Calculated properties

According to DFT-PBE, LaTaO$_{2}$Se$_{2}$ (#166) (remark: doubtful: it includes the strain energy of another functional's geometry) has a ΔE$_{f}$ of -1.6 eV per atom.

According to vdW-DF-cx, Ti4GeC3 (P-43m) (remark: doubtful: it includes the strain energy of another functional's geometry) has a ΔE$_{f}$ of 0.0 eV per atom.

According to DFT (LDA), AgCu$_{2}$Pb (#216) has a ΔE$_{f}$ of 0.3 eV per atom.

According to DFT-PBE, SnCSi$_{2}$O$_{8}$ (#47) has a ΔE$_{f}$ of -1.3 eV per atom.

According to optB88-vdW, ordered Sc$_{0.5}$In$_{0.5}$N (#123) has a ΔE$_{f}$ of -1.1 eV per atom.

According to DFT-PBEsol, Ba2CoWO6 (Fm-3m) has a ΔE$_{f}$ of -2.4 eV per atom.

According to PET-OMAD-S (machine-learned potential), TiMoGe$_{2}$Si$_{2}$ (#5) has a ΔE$_{f}$ of -0.5 eV per atom.

According to DFT-PBE, HfMoC$_{2}$ (#123) has a ΔE$_{f}$ of -0.4 eV per atom.